DFT results

formula & symmetry & method & valence-band spin splitting [meV] & VB spin-splitting coefficient α [eV Å] & CB spin splitting [meV] & spin-splitting parameter α of the conduction band [eV Å] \\
\hline
C₆H₄Cl₃CsN₂O₃ & P2₁/m & r2SCAN + spin-orbit coupling & 0.00 & 0.00 & 0.00 & 0.00 \\